Relaxed structures from a DFT study of an O vacancy near the interface of Al2O3 on In0.5Ga0.5As(110)

They can include metastable forms and reference structures, such as a clean host or a free molecule. Learned potentials proposed many of the starting structures, and made any amorphous part.

A periodic cell (Al60As54Ga30H4In24O89), relaxed in r2SCAN:
261
Lattice="11.849 0 0 0 12.4576 0 0.4713 -0.3127 30.4117" pbc="T T T"
As 1.884 4.135 0.136
As 1.855 8.024 0.198
As 7.343 8.264 0.184
Ga 3.11 10.202 0.174
As 2.05 0.101 0.405
As 7.747 4.08 0.461
Ga 3.406 6.058 0.522
Ga 9.071 1.889 0.644
Ga 3.394 2.331 0.615
Ga 8.832 6.403 0.608
Ga 8.992 9.975 0.66
As 7.8 12.234 0.784
H 8.632 12.242 2.05
In 0.369 4.111 2.3
In 0.32 8.153 2.379
As 4.41 10.233 2.369
In 0.293 12.385 2.428
As 10.478 6.133 2.454
In 6.136 8.251 2.49
As 10.577 10.239 2.522
As 10.58 2.036 2.554
In 6.258 4.153 2.632
As 4.657 2.093 2.661
As 4.589 6.152 2.663
In 5.94 12.306 2.671
As 1.773 4.104 4.55
As 1.806 8.189 4.544
Ga 3.125 10.284 4.526
Ga 3.145 2.046 4.644
Ga 9.127 1.985 4.621
Ga 9.171 6.18 4.598
As 7.764 8.24 4.554
Ga 9.14 10.302 4.603
As 1.813 12.39 4.564
As 7.717 12.362 4.629
As 7.829 4.093 4.679
Ga 3.2 6.136 4.667
In 0.214 8.239 6.64
In 6.156 8.236 6.647
As 4.533 10.302 6.583
In 0.224 -0.067 6.666
As 4.528 2.014 6.704
As 10.46 1.989 6.699
In 0.194 4.079 6.653
In 6.15 4.08 6.718
As 4.552 6.156 6.713
As 10.469 6.169 6.694
As 10.472 10.319 6.671
In 6.128 12.387 6.728
As 1.807 -0.065 8.743
As 1.777 4.091 8.747
As 1.795 8.244 8.72
As 7.73 8.243 8.742
Ga 3.17 10.313 8.679
Ga 9.088 10.325 8.74
As 7.716 -0.061 8.8
Ga 3.152 2.026 8.789
Ga 9.09 2.008 8.789
As 7.731 4.083 8.801
Ga 3.154 6.163 8.755
Ga 9.092 6.167 8.779
As 4.542 10.317 10.726
In 0.196 -0.055 10.832
As 4.522 6.157 10.799
In 6.119 8.229 10.822
In 0.193 8.253 10.818
As 10.429 10.328 10.801
In 6.098 -0.039 10.881
As 4.496 2.023 10.877
As 10.433 2.017 10.869
In 0.195 4.082 10.86
In 6.119 4.083 10.884
As 10.446 6.165 10.86
Ga 3.205 10.321 12.802
Ga 8.974 10.354 12.819
As 1.807 -0.087 12.9
As 1.807 4.091 12.932
Ga 3.163 6.168 12.854
Ga 9.058 6.173 12.944
As 7.675 8.231 12.922
As 1.808 8.254 12.872
As 7.646 -0.014 12.979
Ga 3.16 2.007 12.996
Ga 9.042 2.027 12.959
As 7.671 4.108 12.994
As 10.305 10.298 14.836
As 4.618 10.395 14.809
In 11.902 -0.108 14.858
In 11.986 8.331 14.912
As 10.486 2.042 14.98
In 12.074 4.097 15.027
As 4.429 6.167 14.96
As 10.47 6.177 14.995
In 6.048 8.222 15.008
As 4.49 2.009 15.134
In 6.056 4.087 15.106
In 6.261 0.001 15.267
Ga 2.648 6.452 16.665
Ga 3.088 10.345 16.699
As 1.663 -0.072 16.899
Ga 8.916 10.286 16.887
Ga 2.827 2.059 17.012
As 7.944 3.849 16.981
Ga 9.038 6.042 17.02
As 1.446 8.515 17.102
As 7.583 8.083 17.151
Ga 9.618 1.777 17.33
As 1.524 4.272 17.301
As 7.805 -0.011 17.409
H 4.083 10.479 17.918
H 7.138 4.011 18.252
O 3.591 6.623 18.319
O 10.29 10.02 18.271
O 10.838 2.858 18.457
O 3.382 1.46 18.915
O 9.97 5.568 18.858
O 10.427 0.525 19.02
Al 11.343 4.474 19.138
O 4.983 4.051 19.174
Al 10.928 11.373 19.206
Al 2.068 0.163 19.289
Al 3.794 5.277 19.408
Al 3.832 7.838 19.571
Al 7.007 8.432 19.614
O 5.143 9.007 19.56
Al 9.689 9.108 19.691
O 7.998 9.874 19.704
O 0.753 11.219 19.689
O 8.722 7.652 19.849
Al 11.122 1.856 19.979
Al 3.989 2.684 20.023
O 6.218 11.576 20.092
O 2.758 4.095 20.24
O 3.169 11.25 20.213
O 1.059 1.401 20.259
Al 8.982 6.025 20.265
O 2.248 8.363 20.299
Al 4.826 10.586 20.322
O 0.662 5.676 20.354
O 5.886 2.294 20.494
Al 6.222 4.007 20.456
O 7.333 5.371 20.549
O 4.51 6.501 20.523
Al 1.825 10.111 20.495
O 11.224 8.553 20.6
O 10.021 10.764 20.75
Al 6.246 0.664 20.826
O 10.868 3.609 20.758
Al 0.721 7.396 20.823
Al 8.056 11.194 20.798
O 7.982 0.52 21.146
O 6.694 7.933 21.396
Al 1.647 4.649 21.509
Al 5.906 6.328 21.629
O 10.588 1.211 21.703
O 3.484 2.148 21.702
Al 1.778 1.83 21.807
O 9.808 5.917 21.884
O 5.436 4.519 21.974
Al 11.115 9.94 21.957
O 5.159 0.415 22.142
O 1.095 9.955 22.09
O 4.999 10.138 22.086
Al 8.934 1.418 22.267
Al 10.163 4.18 22.288
O 7.734 10.48 22.442
O 8.659 3.153 22.645
O 1.104 3.258 22.551
O 0.529 7.092 22.602
Al 6.454 9.219 22.571
O 2.634 5.513 22.669
O 1.307 0.532 22.91
Al 4.743 2.003 23.029
Al 10.622 7.128 23.024
Al 11.392 0.421 23.064
O 5.161 6.645 23.186
O 10.387 8.861 23.179
Al 4.72 11.541 23.217
O 10.934 11.241 23.278
Al 4.281 5.076 23.383
Al 1.95 9.769 23.645
O 8.842 0.446 23.75
O 3.064 11.134 23.741
O 11.025 4.269 23.801
O 2.845 8.264 23.815
O 6.387 2.004 23.902
Al 1.892 6.663 23.868
Al 7.892 11.377 24.01
Al 7.517 3.347 24.143
O 4.181 3.448 24.074
O 6.119 8.732 24.224
O 6.176 11.665 24.238
O 4.105 0.848 24.338
Al 2.351 0.344 24.375
O 11.089 1.525 24.409
Al 0.422 2.938 24.384
Al 4.451 7.702 24.414
O 10.037 6.67 24.604
Al 10.691 10.026 24.584
O 6.804 4.761 24.747
O 0.673 9.763 24.846
O 3.56 6.101 24.906
O 1.976 2.074 24.965
O 8.839 10.256 25.004
Al 5.927 0.726 25.222
Al 9.441 1.299 25.242
O 0.849 6.234 25.164
Al 11.238 5.309 25.28
O 8.693 2.91 25.415
Al 3.581 2.684 25.546
O 1.788 12.006 25.849
Al 6.497 8.472 25.934
O 7.599 0.431 25.976
O 12.011 3.753 25.981
Al 9.225 6.975 26.132
O 7.458 6.986 26.175
O 4.734 8.271 26.177
Al 6.674 5.317 26.381
O 10.813 10.468 26.381
O 4.819 11.334 26.405
O 4.995 1.812 26.455
Al 0.746 10.624 26.485
Al 3.57 5.654 26.619
O 2.914 3.951 26.719
O 10.093 5.562 26.739
Al 8.998 10.069 26.803
Al 3.174 11.466 26.797
O 9.927 1.358 26.932
O 7.112 9.74 27.003
O 5.172 5.53 27.112
O 2.364 9.896 27.12
Al 8.777 3.048 27.212
O 9.562 8.361 27.187
Al 1.28 3.698 27.342
O 2.774 7.022 27.527
Al 3.58 8.631 27.49
O 7.467 4.243 27.589
Al 7.848 0.296 27.716
Al 5.745 10.638 27.727
O 3.241 0.359 27.981
O 8.999 11.43 28.001
Al 4.906 1.068 28.08
O 0.88 2.071 28.098
O 0.441 11.7 28.078
Al 10.971 1.875 28.221
O 0.685 5.187 28.204
O 7.825 1.935 28.304
O 10.207 3.478 28.337
Al 10.749 5.163 28.315
O 6.212 -0.214 28.358
Al 1.205 6.961 28.392
Al 10.765 8.158 28.561
Al 1.589 0.495 28.691
O 4.569 9.632 28.655
Al 10.642 11.477 28.784
Al 6.757 3.221 28.98
O 5.225 2.312 29.293
O 10.317 6.5 29.366
O 10.582 9.771 29.416
O 10.644 0.728 29.521
H 5.002 5.726 29.838

A periodic cell (Al60As54Ga30H4In24O89), relaxed in r2SCAN:
261
Lattice="11.849 0 0 0 12.4576 0 0.4713 -0.3127 30.4117" pbc="T T T"
As 1.663 4.127 0.12
As 1.606 8.226 0.146
As 7.494 8.28 0.273
As 1.632 12.436 0.296
As 7.782 4.079 0.445
Ga 3.091 6.199 0.446
Ga 9.112 1.869 0.622
Ga 8.896 6.312 0.745
Ga 2.785 2.095 0.821
Ga 2.725 10.29 0.764
As 7.7 12.3 0.815
Ga 8.984 10.144 0.886
H 8.475 12.386 2.119
In 0.266 4.11 2.351
In 0.296 8.207 2.418
In 6.121 4.136 2.52
In 0.228 12.382 2.514
As 10.508 2.025 2.62
As 4.446 2.112 2.625
As 4.439 6.142 2.551
As 10.476 6.17 2.598
In 6.009 8.218 2.55
As 4.395 10.274 2.574
As 10.521 10.266 2.732
In 5.84 12.405 2.735
Ga 9.027 2.016 4.647
As 1.72 4.113 4.58
As 7.679 4.097 4.63
As 1.756 8.209 4.611
As 7.675 8.236 4.586
As 1.764 12.398 4.646
Ga 3.088 2.053 4.712
Ga 3.149 6.153 4.656
Ga 9.066 6.163 4.655
Ga 3.087 10.296 4.688
Ga 9.02 10.325 4.7
As 7.62 12.4 4.687
In 0.145 -0.053 6.708
As 10.387 2.012 6.718
In 0.136 4.093 6.675
In 6.089 4.091 6.732
As 4.482 6.155 6.725
As 10.389 6.166 6.736
In 0.137 8.238 6.676
In 6.081 8.229 6.694
As 4.487 10.312 6.714
As 10.394 10.325 6.736
In 6.062 -0.049 6.797
As 4.468 2.03 6.767
As 1.735 -0.057 8.788
As 7.671 -0.051 8.85
Ga 3.084 2.032 8.832
Ga 9.039 2.02 8.815
As 1.713 4.098 8.778
As 7.673 4.089 8.819
Ga 3.087 6.169 8.771
Ga 9.035 6.167 8.821
As 1.724 8.248 8.761
As 7.677 8.243 8.776
Ga 3.097 10.319 8.762
Ga 9.031 10.328 8.797
As 4.47 6.159 10.811
In 6.066 8.229 10.849
As 4.493 10.32 10.786
As 10.379 10.328 10.85
In 11.99 -0.051 10.875
In 6.048 -0.034 10.919
As 4.447 2.026 10.908
As 10.383 2.023 10.898
In 6.066 4.086 10.902
In 11.994 4.086 10.893
As 10.396 6.166 10.896
In 11.99 8.253 10.862
As 1.773 -0.088 12.93
Ga 3.124 6.168 12.87
As 7.627 8.228 12.949
As 1.772 8.254 12.906
Ga 3.169 10.32 12.853
Ga 8.925 10.352 12.852
As 7.602 -0.012 13.015
Ga 3.124 2.006 13.021
Ga 8.994 2.031 12.977
As 1.774 4.09 12.954
As 7.621 4.109 13.016
Ga 9.01 6.171 12.966
In 11.861 -0.113 14.867
In 11.953 8.327 14.94
As 10.272 10.291 14.857
As 4.587 10.392 14.859
As 10.461 2.045 14.983
In 12.048 4.099 15.043
As 4.392 6.163 14.976
As 10.441 6.173 15.002
In 6.012 8.216 15.037
In 6.02 4.086 15.135
As 4.462 2.003 15.155
In 6.236 -0.003 15.306
Ga 2.622 6.463 16.681
Ga 3.038 10.332 16.727
As 1.62 -0.077 16.913
Ga 8.915 10.271 16.916
Ga 2.805 2.046 17.017
As 7.933 3.834 16.991
Ga 9.024 6.027 17.016
As 1.401 8.503 17.139
As 7.576 8.067 17.162
Ga 9.612 1.761 17.321
As 1.507 4.272 17.317
As 7.809 -0.016 17.433
H 4.013 10.467 17.965
H 7.161 3.989 18.285
O 3.59 6.636 18.321
O 10.323 9.993 18.274
O 10.832 2.83 18.451
O 3.398 1.449 18.894
O 9.974 5.55 18.855
O 10.463 0.497 19.012
O 4.979 4.059 19.132
Al 11.345 4.45 19.104
Al 10.97 11.35 19.195
Al 2.097 0.141 19.282
Al 3.791 5.279 19.396
Al 3.856 7.84 19.576
Al 7.033 8.436 19.608
O 5.156 9.019 19.561
Al 9.734 9.1 19.71
O 8.041 9.868 19.675
O 0.78 11.186 19.714
O 8.757 7.657 19.867
Al 11.162 1.829 19.961
Al 4.019 2.679 19.991
O 6.258 11.557 20.056
O 2.769 4.08 20.224
O 3.187 11.27 20.232
O 1.099 1.365 20.263
Al 8.995 6.025 20.255
O 2.284 8.356 20.337
Al 4.846 10.605 20.312
O 5.928 2.289 20.407
Al 6.24 4.006 20.392
O 0.691 5.688 20.394
O 7.343 5.38 20.531
O 4.514 6.493 20.521
Al 1.868 10.101 20.517
O 11.28 8.545 20.642
O 10.915 3.604 20.741
Al 6.302 0.664 20.753
O 10.062 10.748 20.751
Al 8.09 11.19 20.76
Al 0.77 7.386 20.885
O 8.035 0.518 21.098
O 6.688 7.939 21.379
Al 1.653 4.611 21.49
Al 5.931 6.312 21.603
O 10.657 1.18 21.677
O 3.537 2.145 21.676
Al 1.845 1.787 21.794
O 5.44 4.488 21.913
O 9.811 5.929 21.879
Al 11.165 9.948 21.966
O 5.223 0.402 22.067
O 1.174 9.965 22.135
O 4.968 10.171 22.083
Al 8.999 1.401 22.224
Al 10.191 4.195 22.252
O 7.753 10.476 22.39
O 1.117 3.202 22.515
Al 6.447 9.247 22.536
O 8.725 3.132 22.608
O 2.619 5.437 22.703
O 0.554 7.068 22.689
O 1.404 0.494 22.949
Al 4.81 1.964 22.998
Al 10.621 7.14 23.017
Al 11.456 0.411 23.053
O 5.194 6.583 23.171
O 10.408 8.87 23.166
Al 4.742 11.589 23.221
Al 4.314 5.021 23.341
O 11.015 11.233 23.294
O 8.921 0.434 23.705
O 11.109 4.383 23.732
Al 1.963 9.659 23.694
O 2.877 8.169 23.804
O 6.432 1.946 23.89
Al 1.946 6.604 23.913
Al 7.941 11.382 23.949
O 4.264 3.408 24.048
Al 7.571 3.283 24.113
O 3.211 10.879 24.116
O 4.08 0.723 24.157
O 6.129 8.728 24.167
O 6.237 11.665 24.177
Al 0.447 2.995 24.307
O 11.165 1.552 24.361
Al 4.507 7.639 24.392
Al 2.333 0.579 24.474
O 10.117 6.726 24.646
Al 10.72 10.012 24.595
O 6.895 4.735 24.654
O 2.048 2.25 24.939
O 3.582 6.02 24.9
O 0.697 9.698 24.882
O 8.868 10.286 24.957
Al 9.49 1.273 25.22
Al 5.961 0.634 25.278
Al 11.23 5.33 25.281
O 8.799 2.908 25.353
O 0.898 6.356 25.366
Al 3.674 2.8 25.588
O 12.051 3.814 25.877
Al 6.537 8.491 25.882
O 2.053 -0.182 26.019
O 7.69 0.447 25.95
Al 3.313 11.037 25.952
O 7.502 6.992 26.063
O 4.807 8.168 26.11
Al 9.256 7.006 26.176
O 4.988 1.797 26.348
Al 6.806 5.297 26.285
O 4.923 11.486 26.301
O 10.759 10.139 26.391
Al 3.718 5.623 26.644
O 2.963 3.983 26.746
O 10.133 5.59 26.758
O 2.542 9.723 26.815
Al 0.647 9.755 26.774
Al 8.968 10.066 26.774
O 10.062 1.386 26.874
O 7.118 9.806 26.904
O 5.321 5.43 27.064
Al 8.964 3.051 27.156
Al 1.08 6.998 27.151
Al 1.293 3.694 27.271
O 2.862 6.973 27.436
O 9.346 8.319 27.367
O 7.682 4.288 27.49
Al 3.725 8.553 27.501
Al 7.914 0.322 27.709
Al 5.742 10.721 27.679
Al 1.73 0.29 27.783
O 0.932 1.962 27.814
O 0.717 5.307 27.938
O 0.474 11.414 27.935
O 9.075 11.44 27.952
Al 4.932 1.178 28.083
Al 11.074 1.83 28.226
O 6.276 -0.143 28.299
O 3.364 0.511 28.251
O 8.021 1.972 28.268
O 10.387 3.48 28.321
Al 10.85 5.192 28.33
O 4.735 9.562 28.478
Al 6.915 3.286 28.846
Al 10.72 11.426 28.768
Al 9.928 8.169 29.033
O 5.398 2.528 29.052
O 10.378 6.474 29.423
O 10.684 0.675 29.491
O 10.492 9.796 29.554
H 4.66 5.893 29.739

A periodic cell (Al60As54Ga30H4In24O89), relaxed in r2SCAN:
261
Lattice="11.849 0 0 0 12.4576 0 0.4713 -0.3127 30.4117" pbc="T T T"
As 1.855 4.313 0.083
As 1.693 8.352 0.114
As 7.356 8.303 0.163
As 7.762 4.133 0.444
As 1.983 0.29 0.508
Ga 3.244 6.378 0.459
Ga 3.357 2.502 0.615
Ga 8.879 6.467 0.587
Ga 9.04 9.971 0.635
Ga 9.052 1.906 0.654
Ga 2.863 10.388 0.695
As 7.8 12.25 0.783
H 8.64 12.241 2.043
In 0.368 4.22 2.27
In 0.348 8.271 2.385
In 0.223 0.049 2.503
As 10.491 6.245 2.465
In 6.135 8.319 2.473
As 10.559 10.322 2.545
As 10.546 2.162 2.568
In 6.226 4.294 2.593
As 4.517 6.276 2.592
As 4.462 10.362 2.56
In 5.957 0.008 2.686
As 4.634 2.227 2.655
As 1.762 4.196 4.537
As 1.802 0.018 4.601
As 7.714 0.022 4.648
Ga 9.1 2.108 4.633
Ga 3.196 6.233 4.649
Ga 9.163 6.276 4.599
As 1.798 8.282 4.581
As 7.747 8.33 4.555
Ga 3.125 10.371 4.645
Ga 9.113 10.399 4.604
Ga 3.13 2.138 4.651
As 7.789 4.21 4.66
In 0.192 4.164 6.647
In 0.203 0.02 6.687
In 6.122 0.018 6.743
As 4.516 2.095 6.712
As 10.447 2.084 6.705
In 6.138 4.163 6.717
As 4.536 6.232 6.71
As 10.458 6.246 6.701
In 0.197 8.318 6.66
In 6.148 8.304 6.654
As 4.538 10.382 6.667
As 10.454 10.4 6.675
As 1.781 8.309 8.741
As 7.725 8.301 8.748
Ga 3.157 10.376 8.729
Ga 9.078 10.388 8.746
As 1.793 -0.001 8.761
As 7.713 0.005 8.813
Ga 3.143 2.088 8.798
Ga 9.082 2.076 8.794
As 7.719 4.146 8.803
As 1.77 4.154 8.75
Ga 3.142 6.229 8.756
Ga 9.085 6.226 8.785
In 0.185 -0.008 10.846
As 4.513 6.203 10.801
In 0.184 8.299 10.837
In 6.113 8.271 10.825
As 4.54 10.363 10.76
As 10.419 10.374 10.811
In 6.095 0.008 10.893
As 4.491 2.068 10.886
As 10.427 2.066 10.874
In 0.192 4.128 10.863
In 6.111 4.13 10.886
As 10.441 6.209 10.868
Ga 3.202 10.35 12.824
Ga 8.969 10.38 12.828
As 1.801 -0.06 12.91
As 1.804 4.117 12.938
Ga 3.154 6.197 12.857
Ga 9.059 6.201 12.95
As 1.803 8.285 12.89
As 7.671 8.255 12.926
As 7.645 0.016 12.992
Ga 3.157 2.031 13.004
Ga 9.036 2.058 12.956
As 7.665 4.139 12.998
As 10.3 10.304 14.848
As 4.629 10.411 14.819
In 11.891 -0.099 14.86
In 11.999 8.353 14.942
As 10.482 2.057 14.975
In 12.073 4.108 15.03
As 4.417 6.176 14.963
As 10.48 6.194 15
In 6.041 8.227 15.005
As 4.484 2.015 15.147
In 6.043 4.098 15.102
In 6.269 0.014 15.281
Ga 2.644 6.448 16.677
Ga 3.116 10.357 16.713
As 1.654 -0.087 16.899
Ga 8.917 10.261 16.9
Ga 2.821 2.037 17.024
As 7.932 3.844 16.973
Ga 9.038 6.028 17.005
As 7.578 8.064 17.144
As 1.476 8.528 17.13
Ga 9.601 1.771 17.306
As 1.514 4.259 17.317
As 7.815 -0.023 17.425
H 4.116 10.529 17.929
H 7.134 4.017 18.248
O 3.587 6.579 18.33
O 10.295 9.956 18.279
O 10.824 2.803 18.457
O 3.381 1.416 18.917
O 9.966 5.52 18.86
O 10.438 0.461 19.029
Al 11.332 4.42 19.127
O 4.961 4.006 19.173
Al 10.937 11.313 19.206
Al 2.071 0.109 19.284
Al 3.765 5.225 19.413
O 5.134 8.952 19.547
Al 3.822 7.785 19.586
Al 7.002 8.383 19.604
Al 9.691 9.05 19.702
O 7.999 9.821 19.7
O 0.759 11.155 19.69
O 8.712 7.601 19.842
Al 11.127 1.794 19.973
Al 3.989 2.633 20.031
O 6.226 11.528 20.072
O 3.169 11.202 20.216
O 1.067 1.339 20.261
O 2.746 4.039 20.263
Al 8.967 5.974 20.255
O 2.249 8.305 20.337
Al 4.829 10.541 20.295
Al 6.21 3.959 20.444
O 0.664 5.645 20.413
O 5.895 2.246 20.473
O 7.321 5.321 20.546
O 4.478 6.445 20.543
Al 1.832 10.058 20.504
O 11.21 8.469 20.651
O 10.028 10.7 20.748
Al 6.256 0.616 20.806
O 10.883 3.565 20.754
Al 8.062 11.147 20.783
Al 0.734 7.348 20.905
O 7.99 0.471 21.138
O 6.68 7.873 21.387
Al 1.626 4.578 21.525
Al 5.889 6.272 21.631
O 10.595 1.165 21.697
O 3.5 2.09 21.709
Al 1.8 1.748 21.804
O 9.784 5.877 21.88
O 5.415 4.462 21.962
Al 11.111 9.888 21.968
O 5.173 0.361 22.122
O 1.094 9.884 22.096
O 5.005 10.086 22.059
Al 8.94 1.371 22.261
Al 10.159 4.141 22.271
O 7.752 10.421 22.42
O 1.107 3.166 22.549
O 8.673 3.105 22.648
Al 6.461 9.175 22.552
O 2.573 5.434 22.732
O 0.513 7.027 22.71
O 1.319 0.466 22.919
Al 4.772 1.935 23.039
Al 10.58 7.092 23.014
Al 11.398 0.374 23.057
O 5.136 6.569 23.192
O 10.375 8.82 23.197
Al 4.733 11.486 23.19
O 10.95 11.195 23.271
Al 4.258 5.003 23.374
Al 1.958 9.719 23.648
O 8.856 0.397 23.739
O 3.081 11.07 23.728
O 11.078 4.278 23.752
O 2.832 8.199 23.844
O 6.395 1.924 23.921
Al 1.892 6.614 23.943
Al 7.91 11.329 23.984
O 4.194 3.385 24.071
Al 7.513 3.269 24.154
O 6.129 8.668 24.194
O 6.196 11.587 24.201
O 4.119 0.782 24.326
Al 0.45 2.862 24.338
Al 2.374 0.279 24.385
O 11.09 1.483 24.396
Al 4.457 7.642 24.412
O 10.061 6.614 24.613
Al 10.705 10 24.592
O 6.826 4.707 24.732
O 0.68 9.717 24.846
O 3.52 6.024 24.915
O 1.994 2.013 24.962
O 8.876 10.238 24.986
Al 9.435 1.239 25.245
Al 5.874 0.576 25.284
Al 11.182 5.23 25.274
O 8.721 2.868 25.409
O 0.822 6.325 25.41
Al 3.602 2.621 25.545
O 12.045 3.718 25.893
Al 6.501 8.429 25.912
O 1.85 11.96 25.874
O 7.616 0.375 25.98
Al 9.224 6.944 26.138
O 4.748 8.187 26.138
O 7.466 6.944 26.154
O 4.891 11.486 26.345
Al 6.712 5.268 26.363
O 10.84 10.456 26.384
O 4.987 1.781 26.468
Al 0.784 10.592 26.486
Al 3.632 5.577 26.635
O 2.932 3.896 26.703
O 10.063 5.499 26.738
Al 9.009 10.05 26.786
Al 3.24 11.397 26.838
O 9.949 1.323 26.932
O 7.138 9.733 26.921
O 5.222 5.463 27.127
O 2.391 9.829 27.051
Al 8.817 3.016 27.208
Al 0.98 6.848 27.216
O 9.552 8.341 27.165
Al 1.286 3.628 27.287
O 2.753 6.973 27.398
Al 3.603 8.575 27.49
O 7.512 4.212 27.573
Al 7.886 0.275 27.724
Al 5.796 10.652 27.652
O 3.276 0.281 28.042
O 0.664 5.172 27.973
O 9.023 11.391 28.005
Al 4.925 1.043 28.102
O 0.899 2.023 28.07
O 0.489 11.647 28.088
Al 10.99 1.827 28.235
O 7.866 1.916 28.312
O 10.252 3.443 28.336
Al 10.773 5.139 28.324
O 6.252 -0.223 28.358
O 4.624 9.651 28.436
Al 10.854 8.126 28.469
Al 1.612 0.454 28.702
Al 10.679 11.429 28.768
Al 6.788 3.206 28.966
O 5.243 2.322 29.284
O 10.401 6.523 29.337
O 10.646 9.713 29.379
O 10.669 0.678 29.523
H 4.838 6.097 29.775
